First-principles data

BiCuPtS3 (P212121), (001) surface by r²SCAN -> γ_surf 0.35 J/m²